Ca₂Co₂SnSi (#11), 2/2 superlattice by MACE-MPA-0 (machine-learned potential) => enthalpy of formation -0.43 eV atom⁻¹